DFT results

Compound, System, Functional, Instantaneous Ek of N in the surface-normal direction at 4.29 fs [eV], Instantaneous Ek of N in the surface-normal direction at 8.95 fs [eV], Instantaneous Ek of N in the surface-normal direction at 13.29 fs [eV], Instantaneous Ek of N in the surface-normal direction at 20.12 fs [eV], Instantaneous Ek of N in the surface-normal direction at 27.63 fs [eV], Instantaneous Ek of N in the surface-normal direction at 37.94 fs [eV]
"GaN(0001), with H on three in four of the top Ga atoms", "recoil ejection of N from the surface, 1.05 nm² slab at 0 K, N launched at 11.93 eV along the outward normal from 2.31 Å below the top atom, 4 bonds to substrate Ga, single run", r2SCAN molecular dynamics, 10.58, 8.50, 6.38, 3.73, 2.26, 1.22